Computed values

We ran HSE on Hf3ZrCN3 in Pm-3m (-0.8% biaxial strain in the (110) plane) and found that its density of states N(E) averaged over approximately E<sub>F</sub> ± 0.2 eV is 0.212 states/eV per atom, its E(ε) − E(0) is 2.871 meV per atom and its mean in-plane normal stress in the tension-positive convention is -4.950 GPa.
We ran GGA-PBEsol on CaPdZnGa<sub>2</sub> in I-4m2, No. 119 and found that its resistivity ρ at 300 K is 18.3 μΩ cm.
When HfTi<sub>5</sub>C<sub>3</sub>N<sub>3</sub> in P4mm, No. 99 is calculated with PET-MAD-S 1.6 (machine-learned potential) (remark: without LO-TO splitting), the highest phonon wavenumber at q = 0 (without LO–TO splitting) is 640 1/cm.
When CdHfN<sub>2</sub> in I4<sub>1</sub>/amd, No. 141 (on the lattice of MgHfN2) is calculated with HSE, the calculated smallest valence-to-conduction band gap at the same k-point is 3.153 eV.
We ran r²SCAN on Ag<sub>3</sub>Sn in I4/mmm, No. 139 and found that its product of resistivity and electron mean free path in the ab plane is 10.75 10⁻¹⁶ Ω m² and its ρ × λ parallel to the c axis is 12.13 10⁻¹⁶ Ω m².
We ran MACE-MPA-0 (machine-learned potential) on La2PdZnAs2O2 in P-4m2 (+2.4% biaxial strain in the (110) plane) and found that its lowest zone-center optical phonon frequency (negative if imaginary) is 40.75 1/cm.
In the lab, AlAs (F-43m) at ambient pressure shows a smallest direct gap of 3.13 eV (Γ point). When zinc-blende AlAs in F-43m (at 6 GPa) is calculated with GW (G0W0@PBE), the calculated smallest valence-to-conduction band gap at the same k-point is 3.585 eV.
When Be<sub>3</sub>Zn<sub>2</sub>SeTe<sub>4</sub> in R3m, No. 160 (-1.5% uniaxial strain along [11-20]) is calculated with HSE, the calculated smallest valence-to-conduction band gap at the same k-point is 2.122 eV.
When CaMg<sub>2</sub>H<sub>6</sub> in P4/mmm, No. 123 (+0.8% biaxial strain in the (110) plane) is calculated with DFT-LDA, the average volume per atom is 11.3 Å3/atom.
When Ga<sub>2</sub>PN in Cm, No. 8 is calculated with DFT-LDA, the average volume per atom is 15.4 Å3/atom.
In experiments on Al2TiO5 (Cmcm), the formation enthalpy is -629.9 kcal/mol (298 K). We ran rev-vdW-DF2 on beta-Al2TiO5 in Cmcm (remark: doubtful: it includes the strain energy of another functional's geometry) and found that its formation energy is -3.24 eV per atom.
We ran SOGGA on BaSrPt<sub>2</sub>Ge<sub>6</sub> in Amm2, No. 38 (-0.5% uniaxial strain along [001]) and found that its average volume per atom is 20.4 Å3/atom.